Calculated properties

compound  symmetry  case  method  electron work function [eV]
Al1 As8 Si5(001) surface  P-42m, No. 111  -  r2SCAN  4.07
Cs1 Ru2 Sc4 Te1(010) surface  Cmcm, No. 63  -  PBE  1.81
Mg2 Pt1(011) surface  Fddd, No. 70  -  r2SCAN  3.87
Be1 Pt1(310) surface  Pm-3m, No. 221  -  r2SCAN  4.71
Ca1 Ge3 Pa1(001) surface  Immm, No. 71  -  r2SCAN  2.15
Nb3Rh2In2  I4/mmm  (001) surface  r2SCAN+rVV10  4.44
BaCu2  P6/mmm  (10-11) surface  PBE  2.72
Pt1 Zn2 Zr1(110) surface  Fm-3m, No. 225  -  r2SCAN  4.38